First-principles data

4H-SiC [P63mc], Se on C's site, 4H polytype, charge +1, spin 1/2, on the hexagonal site of C, about Cs symmetry | DD-PBE0 on HSE06 geometries | net unpaired spin on all carbon atoms combined 0.28 electrons | net unpaired spin on all selenium atoms combined 0.02 electrons | net unpaired spin on all silicon atoms combined 0.70 electrons